DFT results

Q: What does r2SCAN+rVV10 give for PrS₆Sm₃ (P2₁/m)?
A: The electron density of states mass is 0.89 m_e, the effective density of conduction states at 300 K is 2.1e+19 per cm³, the distance to the next conduction band is 0.57 eV, the hole mass is 0.76 m_e, the hole density of states mass is 0.98 m_e and the effective density of valence states at 300 K is 2.4e+19 per cm³.

Task: estimate the r2SCAN+U+rVV10 result for CsPuVI6 (P312).
Answer: electron density of states mass 15 m_e, effective density of conduction states at 300 K 1.4e+21 per cm³, distance to the next conduction band of its spin 0.00 eV, distance to the conduction bottom of the other spin 1.70 eV, hole density of states mass 20 m_e and effective density of valence states at 300 K 2.2e+21 per cm³